Ca5Au2 in C2/c, (001) surface plane, 7.6 Å film
functional: DFT (PBEsol)
density of states within about 0.2 eV of the Fermi level: 0.750 states/eV per atom

K2CrOF5 in C2/c, neutral K vacancy, 36-atom cell
functional: hybrid DFT (HSE06)
net spin moment of the cell: 3 μB
largest spin moment on one atom: 1.026 μB

RuCo3Cu in R3m
functional: PET-OMat-S (machine-learned potential)
bulk modulus: 188 GPa

InGeTe3, phosphorus incorporated on the tellurium sublattice in a sheet, 4.17% P
functional: PBEsol+D3(BJ)
work function: 5.21 eV

double perovskite strontium aluminum tantalate in Fm-3m, mercury incorporated on the aluminum sublattice, 1 in 4
functional: hybrid DFT (HSE06)
remark: doubtful
calculated widest gap near the Fermi level: 3.684 eV
net spin moment of the cell: 0.250 μB
largest spin moment on one atom: 0.057 μB

ordered Ga0.75Al0.25P0.25Sb0.75 in P3m1, (11-20) surface plane, 10.5 Å film
functional: DFT (r2SCAN)
calculated smallest direct gap: 1.285 eV

KRb2Tl3I6 in C2/m
functional: DFT (PBEsol)
remark: doubtful: it relaxed to a cell whose proportions differ from the given one's by over 8%
longitudinal speed of sound in a polycrystal: 2.121 km/s
transverse speed of sound in a polycrystal: 1.103 km/s
elastic Debye temperature: 104.2 K

MoRh4Pt4 in I4/mmm, neutral Rh-on-Pt antisite, 27-atom cell
functional: v2-sregTM
density of states within about 0.4 eV of the Fermi level: 0.970 states/eV per atom